Calculated properties

With TM, we obtain for rhombohedral Ba4Ca3SrTe8 (R-3m, no. 166) a hole conductivity effective mass (directional harmonic mean) of 0.390 m_e.
With PET-OMAD-S+D3(BJ) (machine-learned potential), we obtain for rhombohedral Al4AsInP4 (R3m, no. 160) (remark: without LO-TO splitting) a highest optical phonon frequency at Γ of 469 cm^-1.